First-principles data

Crystal	Case	Theory	Remark	E$_{IS}$ − E(site⁰) − E(H$_2$, gas) [eV]	E$_{FS}$ relative to neutral site + H$_2$(g) [eV]
V_O defect in the interface region of a-HfO$_2$ on a-SiO$_2$, interface model 2	5.4 Å into the amorphous HfO2 from interface 1, total charge 0, reaction: among the atoms of the O vacancy + H2, a step that breaks Hf-H, Hf-H, Hf-H and Hf-O and forms Hf-H, Hf-H, Hf-O, Hf-H and Hf-O	HSE06	one path at one site in one model; not checked against measurements	-1.50	-1.48